Computed values

With r2SCAN+U, we obtain for CoFeMgO4 [P4122, tetragonal] an average electron effective mass of 16.00 m0.
Calculations on Rb2NaCrI6 [C2/m] with r2SCAN+U+rVV10 yield an average electron effective mass of 3.20 m0.
Calculations on AuBr4Mn [P-1, triclinic] with r2SCAN+U+rVV10 yield an average electron effective mass of 0.99 m0.
With r2SCAN+rVV10, we obtain for Cl6KOsTl [C2, monoclinic] an average electron effective mass of 8.40 m0.